Computed values

We ran PBEsol on r2SCAN geometries on a manganese substitutional on silicon (Mn(Si)) in TiSi2 (Fddd) (Δμi ≤ 0 and vacancy E_f ≥ 0 as the only bounds on the rich limits, no limits from other compounds) (remark: not checked against measurements) and found that its E_sol(Mn), Ti-rich, μ_Mn = E_bulk(Mn) is 0.83 eV and its E_sol(Mn), Si-rich, μ_Mn = E_bulk(Mn) is 1.84 eV.

We ran LDA on r2SCAN+rVV10 geometries on an unsupported (101) nanosheet comprising 8 cationic layers of orthorhombic Pca21-Hf0.5Zr0.5O2 (polar axis [001], Hf planes alternating with Zr planes, adsorbed F⁻ (positive face) and F on O sites (negative face), each at a coverage of 1 per 37 Å²) (remark: not checked against measurements) and found that its surface formation energy (mean of both faces, relative to the crystal and free HF and H2O at 0 K) is 1.20 J/m2, its E_form referenced to monoclinic P21/c bulk and free molecular HF and H2O at 0 K is 388.8 meV per cation, its total energy of the corresponding bulk phase relative to the bulk m-phase (P21/c) is 43.3 meV per cation, its reaction energy ΔEr of the bare film with HF, releasing H2O, per pair of charges placed on the faces (negative if exothermic) is -3.916 eV and its E_vac at the face with positive polarisation charge referenced to E_vac at the face with negative polarisation charge is -0.49 eV.

We ran r2SCAN on r2SCAN+rVV10 geometries on a surface In atom (bonded to 5 O, and to N of the adsorbate; 0.7 Å below the adsorbate-free surface's top heavy atom; one of 2 alike) beside the adsorbed product of the step SiMe3(NMe2) → SiMe3* + NMe2* on clean bixbyite In2O3(111) surface (adsorption density 0.56 nm⁻²) (remark: the product may have lower forms) and found that its ground-state QTAIM charge of In is 1.88 e, its Bader charge on core-ionised In, counting the hole's positive charge is 2.27 e and its range of initial-state In 3d5/2 core-level shifts among like atoms (max − min) is 0.27 eV.

When an arsenic–vacancy defect pair (As(N)–V(N)) in wurtzite GaN (P6_3mc) (q = +1) is calculated with DFT-r2SCAN (remark: such values missed their lab check), the initial-state chemical shift of the N 1s binding energy with respect to the defect-free host, averaged over 2 atoms located 2.8 Å from the center of the defect is 0.34 eV, the initial-state N 1s BE shift vs. pristine bulk (one atom at 3.5 Å from the defect center, lower-valued of 2 distinct environments there) is 0.64 eV, the N 1s BE shift vs. defect-free bulk in the initial-state approximation (single atom 3.5 Å from the defect centre, higher-valued of 2 environments at this distance) is 0.71 eV, the initial-state N 1s core-level binding energy shift relative to the pristine crystal for an atom 4.1 Å from the defect center is 0.60 eV, the initial-state N 1s BE shift vs. pristine bulk (one atom at 4.2 Å from the defect center, lower-valued of 2 distinct environments there) is 0.36 eV and the N 1s BE shift vs. defect-free bulk in the initial-state approximation (single atom 4.2 Å from the defect centre, higher-valued of 2 environments at this distance) is 0.60 eV.

When the reaction MoOF4 → MoOF3* + F* on bare Co(0001) slab (0.84 nm² supercell, gas pressure 10 Pa) is calculated with transition-state theory on r2SCAN+rVV10 (remark: this method missed its lab check on sticking probabilities; no saddle was found; the adsorbed molecule has a nearly broken bond; the product can fall back, so it assumes a further step that takes 1 s), the base-10 logarithm of the per-site net rate in s⁻¹ at 150 °C, assuming no competing reactions is 4.3, the base-10 logarithm of the per-site net rate in s⁻¹ at 250 °C, assuming no competing reactions is 4.2, the base-10 logarithm of the per-site net rate in s⁻¹ at 350 °C, assuming no competing reactions is 4.0 and the base-10 logarithm of the per-site net rate in s⁻¹ at 450 °C, assuming no competing reactions is 2.1.

When Hf3Ir5B2 (P4/mbm) (r²SCAN geometry) is calculated with LAK, the ballistic conductance per unit area across the (001) plane is 0.909 ×10¹⁵ S/m², the ballistic conductance per unit area across the (100) plane is 0.0648 ×10¹⁵ S/m², the ballistic conductance per unit area across the (110) plane is 0.0628 ×10¹⁵ S/m², the ballistic conductance per unit area across the (101) plane is 0.854 ×10¹⁵ S/m² and the ballistic conductance per unit area across the (111) plane is 0.808 ×10¹⁵ S/m².

We ran DFT-r2SCAN on the recoil ejection of GeH2 from the surface of Si0.5Ge0.5(100)(2×1) with one H at each end of every dimer, after taking up 3.3 × 10¹⁴ HCl/cm² (GeH2 group with 2 Ge–Ge bonds to the solid and its Ge at 3.37 Å below the outermost atom, launched as a whole along the outward normal, 1.22 nm² surface cell, T = 0 K) (remark: on a coarse k-mesh that may miss the band edges) and found that its computed pre-kick E_gap of the slab is 1.85 eV.

We ran scalar-relativistic r2SCAN on the Ar + V system (two neutral atoms in free space) (lowest state found, referenced to the free atoms) (remark: not checked against measurements; r2SCAN's free V atom has a configuration that isn't the lowest in CCSD(T)) and found that its interaction energy ΔE_int at 1.4 Å is 17.34 eV, its interaction energy ΔE_int at 1.5 Å is 11.71 eV, its interaction energy ΔE_int at 1.6 Å is 7.813 eV, its interaction energy ΔE_int at 1.8 Å is 3.348 eV, its interaction energy ΔE_int at 2 Å is 1.365 eV and its interaction energy ΔE_int at 2.2 Å is 0.535 eV.

We ran DFT (LDA) on wurtzite GaN with Lu on 16.7% of the cation sites ((0001) film at -2% biaxial strain, one quasi-random Ga40Lu8N48 cell, single domain) (remark: not checked against measurements) and found that its elastic tensor component C11 is 327 GPa, its elastic tensor component C12 is 160 GPa, its elastic tensor component C13 is 128 GPa, its elastic tensor component C33 is 341 GPa and its elastic tensor component C44 is 71 GPa.

When H at an interstitial site in low-density amorphous InGaZnO4, ρ = 4.75 g cm⁻³ (sample #8, 168 atoms) is calculated with HSE06 (relaxed in HSE06) (remark: a learned potential made the glass; the activation energy is too high, to judge by measurements), the long-range migration barrier from the lowest-energy site, charge state +1 is 1.88 eV.

We ran scalar-relativistic r2SCAN on the Y + Sb system (two neutral atoms in free space) (lowest state found, referenced to the free atoms) (remark: not checked against measurements) and found that its interaction energy ΔE_int at 0.3 Å is 11591.6 eV, its interaction energy ΔE_int at 0.35 Å is 7957.7 eV, its interaction energy ΔE_int at 0.4 Å is 5481.4 eV, its interaction energy ΔE_int at 0.45 Å is 3899.2 eV, its interaction energy ΔE_int at 0.5 Å is 2876.3 eV and its interaction energy ΔE_int at 0.6 Å is 1669.3 eV.

We ran CCSD(T)//ωB97X-D3(BJ) on the gas-phase dissociative electron attachment e⁻ + Ir(NMe2) → Ir⁻ + NMe2 (remark: not checked against measurements) and found that its thermochemical onset at 0 K is 1.23 eV.

When an O atom (bonded to 4 Al at 1.82 to 1.94 Å; 5.8 Å into the amorphous Al2O3 from the interface) in a stack of Al2O3/GaAs(001) stack (Ga-terminated substrate) is calculated with r2SCAN ΔSCF on HSE06 geometries (remark: atoms' shifts narrowly missed their lab check; one small model of the interface), the core-level shift (CLS) of O 1s from its mean binding energy at interior sites of the amorphous Al2O3 is 0.62 eV.

When Ti on Al's site in a stack of amorphous Al2O3 between TiN(001) electrodes with 5.2 more O per nm² (2.2 Å from the outermost electrode layer at interface 1, site with 1 N + 5 O nearest neighbours, areal density 8.6×10¹³ cm⁻²) is calculated with LAK (remark: one site in one model), the number of electrons transferred from the defect to the electrode (Bader) is 0.31 and the Bader effective charge of the Ti atom (negative = electrons gained) is 2.35 e.

We ran DFT (LDA) on polar o-HfO2 with 3.12% of the cations replaced by Sr and 1.56% of the O sites left vacant as compensation (single-domain (001) epitaxial film at -3% in-plane biaxial strain, single Hf31SrO63 SQS, 1 ∥ long axis, 3 ∥ polarization defined relative to the fluorite phase) (remark: not checked against measurements; functionals disagree widely) and found that its piezoelectric stress constant e33 is -0.77 C/m².

We ran r2SCAN on r2SCAN+rVV10 geometries on an F atom (bonded to B; accepting an H bond from O; one of 2 alike) of intact adsorbed BF3 on amorphous HfO2 with 6.7 OH per nm² (coverage 0.84 per nm²) (remark: one small patch, and a learned potential made the glass; a bond of the surface opens) and found that its ground-state QTAIM charge of F is -0.85 e, its Bader charge on core-ionised F, counting the hole's positive charge is -0.01 e, its adsorbate Bader electron gain in the core-hole state (overstates charge transfer) is 0.13 and its range of initial-state F 1s core-level shifts among like atoms (max − min) is 0.15 eV.

When Y5Al3C4 (P4/mbm) (r2SCAN structure) is calculated with DFT-r2SCAN, the ⟨vF⟩ is 3.27 ×10⁵ m/s.

We ran r2SCAN-D4//ωB97X-D3(BJ) on the gas-phase dissociation SnHI2 → SnI2 + H (remark: not checked against measurements) and found that its energy required to break the bond at T = 0 K is 1.29 eV.

When an isolated pair of neutral C and S atoms (lowest electronic state found, relative to the separate atoms) is calculated with scalar-relativistic PBE0 (remark: not checked against measurements), the interaction energy ΔE_int at 0.07 Å is 12348.4 eV, the interaction energy ΔE_int at 0.1 Å is 7316.6 eV, the interaction energy ΔE_int at 0.125 Å is 5146.8 eV, the interaction energy ΔE_int at 0.2 Å is 2316.9 eV, the interaction energy ΔE_int at 0.25 Å is 1509.4 eV and the interaction energy ΔE_int at 0.3 Å is 1016.2 eV.

When fcc Al(111) with one surface Al vacancy per cell (111 Å² surface supercell) is calculated with LAK + Boltzmann transport (remark: the same calculation in r2SCAN missed its lab check), the drift-momentum loss fraction 1 − p on electron scattering (specular = 0) is 0.640, the Δρ·d per surface, thick-film limit is 6.19 μΩ cm nm, the σ_diff per defect is 18.0 Å² and the rise in ρd above the clean-surface value, normalised to one defect per nm² is 1.74 μΩ cm nm.

When the gas-phase reaction Bi(iBu)3 → Bi(iBu)2 + iBu is calculated with ωB97M-V//PBE0-D3(BJ) (remark: not checked against measurements), the bond dissociation enthalpy, ΔH_298 is 203.8 kJ mol⁻¹, the reaction Gibbs energy, ΔrG, at T = 298 K and p = 1 bar is 143 kJ mol⁻¹, the reaction Gibbs energy, ΔrG, at T = 500 K and p = 1 bar is 99 kJ mol⁻¹ and the reaction Gibbs energy, ΔrG, at T = 700 K and p = 1 bar is 55 kJ mol⁻¹.

When the removal of one surface atom as IrH(g) on H/Ir(111) with 3.9 H atoms nm⁻² adsorbed on the originally clean surface (surface unit cell of 0.76 nm²) is calculated with rev-vdW-DF2//r2SCAN+rVV10 (remark: not checked against measurements; an upper bound), the minimum removal energy over the sites sampled, any ligands coming from the surface is 8.69 eV.

When the third transition state in the aqueous cleavage of the In-O bond of In(OH)2(H2O)-OSi(OH)3 (a cluster model of a silicate of In) by F⁻ (3 further explicit waters, etchant at 1 mol/L, a path on which the metal first binds the new group; at this point: In-O breaks) is calculated with B3LYP-D4/C-PCM, the r(In–O_leaving) is 3.089 Å and the magnitude of the imaginary vibrational frequency is 52 cm^-1.

When P21/c Hf0.5Zr0.5O2 with 12.5% of the cations replaced by Er, charge-balanced by O vacancies at 3.12% site concentration (0 GPa, Hf14Zr14Er4O62 quasirandom supercell, single configuration) is calculated with r2SCAN+rVV10 (remark: not checked against measurements), the E − E_Pca2_1 is -14.9 meV per formula unit.